First-principles data

Compound; System; Theory; Remark; NQCC C_Q for ¹⁷O [MHz]
amorphous InGaZnO4 (cooled at 3 K/ps); O atom (bonded to 3 In and 1 Ga at 1.89 to 2.31 Å), defect-free, quenched sample 5; LAK on r2SCAN geometries; "such values missed their lab check; a learned potential made the glass"; 2.75